Task: estimate the PET-MAD result for Ba₂LaBiO₆ (Fm-3m, No. 225) (temperature: 1600).
Answer: linear thermal expansivity α averaged over 300–1600 K in MD with a foundation potential 12.3 ppm/°C

Q: What does PET-OMat give for ScNbGe (P4/nmm, No. 129) (temperature: 1600)?
A: The linear thermal expansivity α averaged over 300–1600 K in MD with a foundation potential is 11.3 ppm/°C and the thermal expansion anisotropy (max − min over the cell axes) from 300 K to 1600 K in MD with a universal interatomic potential is 4.0 ppm/°C.